Calculated properties

Crystal  System  Method  Remark  Result
bare α-Al2O3 (0001) substrate  S atom (bonded to 2 C) of intact adsorbed thiophene, areal coverage of 0.73 per square nanometer  PBEsol ΔSCF on r2SCAN+rVV10 geometries  its lab check passed, but had no case like this  core-level S 2p3/2 binding energy (from the vacuum level of the adsorbate-free surface, calibrated to one measured line) 169.95 eV
dried a-SiO2 with strained, exposed Si atoms and 1.4 free OH groups per nm²  S atom (bonded to 2 H, and to Si of the surface) of intact adsorbed H2S, areal coverage of 0.69 per square nanometer  PBEsol ΔSCF on r2SCAN+rVV10 geometries  its lab check passed, but had no case like this; one small patch, and a learned potential made the glass; the surface is metastable, as it has a lower form  core-level S 2p3/2 binding energy (from the vacuum level of the adsorbate-free surface, calibrated to one measured line) 171.61 eV
clean Ru(0001)  S atom (in CH3S; bonded to C, and to 3 Ru of the surface) of reacted MeSH (split into CH3S (on Ru) and H (on Ru)), areal coverage of 0.99 per square nanometer  r2SCAN ΔSCF on r2SCAN+rVV10 geometries  its lab check passed, but had no case like this; other products may be lower  core-level S 2p3/2 binding energy (from the Fermi level, calibrated to one measured line) 162.88 eV
Ir(111)-(2×2) with 0.25 ML of O in fcc sites  S atom (bonded to C, and to Ir of the surface) of intact adsorbed COS, areal coverage of 0.98 per square nanometer  r2SCAN ΔSCF on r2SCAN+rVV10 geometries  its lab check passed, but had no case like this; at best metastable, as a reacted form is lower  core-level S 2p3/2 binding energy (from the Fermi level, calibrated to one measured line) 161.17 eV
Mo(110)-(2×1) with 0.5 ML of O in threefold hollow sites  S atom (bonded to 3 O and C) of intact adsorbed MeSO3H, areal coverage of 0.89 per square nanometer  r2SCAN ΔSCF on r2SCAN+rVV10 geometries  its lab check passed, but had no case like this; at best metastable, as a reacted form is lower  core-level S 2p3/2 binding energy (from the Fermi level, calibrated to one measured line) 168.64 eV
clean W(110)  S atom (bonded to H and C, and to 2 W of the surface) of intact adsorbed EtSH, areal coverage of 0.88 per square nanometer  RPBE ΔSCF on r2SCAN+rVV10 geometries  its lab check passed, but had no case like this; at best metastable, as a reacted form is lower  core-level S 2p3/2 binding energy (from the Fermi level, calibrated to one measured line) 164.09 eV
bare monoclinic HfO2(-111)  S atom (bonded to 2 H, and to Hf of the surface; donating an H bond to O) of intact adsorbed H2S, coverage 0.76 per nm²  PBEsol ΔSCF on r2SCAN+rVV10 geometries  its lab check passed, but had no case like this; at best metastable, as a reacted form is lower  core-level S 2p3/2 binding energy (from the vacuum level of the adsorbate-free surface, calibrated to one measured line) 168.78 eV
clean Rh(111)  S atom (bonded to 2 H, and to 2 Rh of the surface) of intact adsorbed H2S, areal coverage of 1.01 per square nanometer  r2SCAN ΔSCF on r2SCAN+rVV10 geometries  at best metastable, as a reacted form is lower  core-level S 2p3/2 binding energy (from the Fermi level, calibrated to one measured line) 164.22 eV
bare RuAl(110)  S atom (bonded to 2 Ru and Al of the surface) of adsorbed atomic S, coverage 1.00 per nm²  RPBE ΔSCF on r2SCAN+rVV10 geometries  its lab check passed, but had no case like this  core-level S 2p3/2 binding energy (from the Fermi level, calibrated to one measured line) 161.39 eV
bare CoSi2(111), ending in a Si-Co-Si trilayer  S atom (in SH; bonded to H, and to Si and Co of the surface) of reacted H2S (split into SH (on Co and Si) and H (on Co)), coverage 0.91 per nm²  r2SCAN ΔSCF on r2SCAN+rVV10 geometries  its lab check passed, but had no case like this; other products may be lower  core-level S 2p3/2 binding energy (from the Fermi level, calibrated to one measured line) 162.55 eV
bare Si(100), with buckled dimers (p(2×2))  S atom (bonded to O and 2 Cl) of intact adsorbed SOCl2, coverage 0.85 per nm²  r2SCAN ΔSCF on r2SCAN+rVV10 geometries  its lab check passed, but had no case like this; at best metastable, as a reacted form is lower; a bond of the surface opens; less sure, as electrons probably drifted into a level that the hole pulls down  core-level S 2p3/2 binding energy (from the vacuum level of the adsorbate-free surface, calibrated to one measured line) 168.29 eV
clean Cu(111)  S atom (bonded to 2 C, and to Cu of the surface) of intact adsorbed thiophene, areal coverage of 1.14 per square nanometer  r2SCAN ΔSCF on r2SCAN+rVV10 geometries  its lab check passed, but had no case like this  core-level S 2p3/2 binding energy (from the Fermi level, calibrated to one measured line) 164.25 eV
bare amorphous InGaZnO4  S atom (bonded to 2 H, and to Ga of the surface; donating an H bond to O) of intact adsorbed H2S, coverage 0.86 per nm²  r2SCAN ΔSCF on r2SCAN+rVV10 geometries  its lab check passed, but had no case like this; one small patch, and a learned potential made the glass; at best metastable, as a reacted form is lower  core-level S 2p3/2 binding energy (from the vacuum level of the adsorbate-free surface, calibrated to one measured line) 169.61 eV
bare NiSi(010), in the setting Pnma, whose b is the shortest axis  S atom (bonded to 2 H, and to 2 Ni of the surface) of intact adsorbed H2S, coverage 0.89 per nm²  PBEsol ΔSCF on r2SCAN+rVV10 geometries  its lab check passed, but had no case like this; the thin slab distorts; the surface is metastable, as it has a lower form; at best metastable, as a reacted form is lower; a bond of the surface opens  core-level S 2p3/2 binding energy (from the Fermi level, calibrated to one measured line) 164.32 eV